{"compound": "monoclinic Pt3Ag2", "space_group": "C2/m, no. 12", "method": "GGA-PBEsol", "volume [Å³ per atom]": 15.5}